First-principles data

According to rev-vdW-DF2//r2SCAN+rVV10, the reaction Hf(NMe2)4 → C8H23HfN4* + H* (by C-H scission; Hf(NMe2)4 = tetrakis(dimethylamido)hafnium) at a full inhibitor layer of bis(dimethylamino)dimethylsilane (bound by SiMe2(NMe2)2 → SiC6H17N2* + ½ H2; 2.0 per nm²), less one molecule per cell, on Mo (110), bare (1.54 nm² cell) (remark: not checked against measurements; the inhibitors move aside, over an unknown barrier) has a reaction energy to the adsorbed products, relative to the separated reactants of -1.60 eV. At the r2SCAN+rVV10 level, the reaction CH3* + H* → CH4(g) (recombinative desorption) at two neighbouring atoms of a step's edge (Si-CH3 and Si-H) on otherwise H-covered Si(001)-2×1 with unrebonded SB steps (4.73 nm² cell) (remark: not checked against measurements; a state with two lone dangling bonds may have a lower, spin-polarized form; its electronic state is in doubt) shows an energy of reaction to the separated products of 1.95 eV, a reaction energy, final state = products on the surface before desorption of 1.81 eV and a product desorption energy of 0.14 eV. At the r2SCAN+rVV10 level, the reaction O-Mo(NMe2)3* → O-MoH(NMe2)2* + MeN=CH2 (β-hydride elimination; following O-H* + Mo(NMe2)4 → O-Mo(NMe2)3* + HNMe2; the grafted Mo is bonded to one O of the surface) on α-cristobalite SiO₂(101) surface with a single-silanol density of 4.9 nm⁻² (1.63 nm² cell) (remark: not checked against measurements; a structure isn't fully relaxed) shows an energy of reaction to the separated products of 2.15 eV and a product desorption energy of 1.64 eV. At the rev-vdW-DF2//r2SCAN+rVV10 level, the reaction Hf(NO3)4 → HfN4O12* (with its ring open) at a full inhibitor layer of butanethiol (bound by BuSH → C4H9S* + ½ H2; 5.7 per nm²), less one molecule per cell, on bare Ru(0001) (1.57 nm² cell) (remark: not checked against measurements; the inhibitors move aside, over an unknown barrier) shows a reaction energy to the adsorbed products, relative to the separated reactants of -1.72 eV. According to optB88-vdW//r2SCAN+rVV10, the reaction Ru(tmm)(CO)3 → C7H5O3Ru* + H* (by C-H scission; Ru(tmm)(CO)3 = tricarbonyl(trimethylenemethane)ruthenium) at a full inhibitor layer of aniline (bound by aniline → aniline*; 1.8 per nm²) on Pt (111), bare (1.67 nm² cell) (remark: not checked against measurements; no path to this product was searched; the inhibitors move aside, over an unknown barrier) has a reaction energy to the adsorbed products, relative to the separated reactants of -1.81 eV. According to HSE06-D3(BJ)//r2SCAN+rVV10, the reaction O-Hf(NEtMe)3* + OH → O-Hf(NEtMe)2(OH)* + NEtMe (ligand's substitution by a radical; following O-H* + Hf(NEtMe)4 → O-Hf(NEtMe)3* + HNEtMe; the grafted Hf is bonded to two O of the surface) on hydroxylated monoclinic-phase HfO₂ (-111), OH site density 2.3 per nm² terminal plus 2.3 per nm² bridging (1.31 nm² cell) (remark: not checked against measurements) has a net reaction energy including product desorption, from separated reactants to separated products of -1.80 eV and a reaction energy for the lowest-energy site found, between separated reactants and separated products of -1.90 eV. According to RPBE//rev-vdW-DF2, *NH₃ → *NH₂ + *H on NH*-precovered Ir(111), 5.8 NH* nm⁻² (1.03 nm² cell) (remark: not checked against measurements) has a reaction energy with each species adsorbed separately of 0.45 eV. According to optB88-vdW//rev-vdW-DF2, the reaction AlH(N(CH3)2)2* → Al(N(CH3)2)2* + H* on Al-terminated θ-CuAl2(001) (remark: this method puts whole depositions too far uphill) has a reaction energy with each species adsorbed separately of 0.35 eV. According to rev-vdW-DF2, Mo(OH)* → MoO* + H* on the Si-terminated (10-11) surface of hexagonal MoSi₂ (remark: this method puts whole depositions too far uphill) has a reaction energy with each species adsorbed separately of -0.40 eV.